Calculated properties

TaPd2 in Immm was studied in vdW-DF3-opt1, where its formation enthalpy equals -0.49 eV atom⁻¹.

InBiS2 in R-3m was studied in PBEsol, where its formation enthalpy equals -0.44 eV atom⁻¹.

Within MACE-MPA-0 (machine-learned potential), Cu3Ti-type Cu3Sn is found to have a formation enthalpy of 0.00 eV atom⁻¹. When it is measured, the formation enthalpy is -0.085 eV/atom (orthorhombic Cu3Ti type).

Within r2SCAN, BaSrGa2F10 in Imm2 is found to have a formation enthalpy of -3.36 eV atom⁻¹.